According to rVV10, Zr₃PtS₄Se₄ in P3m1 has a volume of 23.7 Å³ per atom. At the DFT-r2SCAN level, scandium monosulfide (ScS) in P6₃/mmc shows a density of states within about 0.4 eV of the Fermi level of 0.590 states/eV per atom.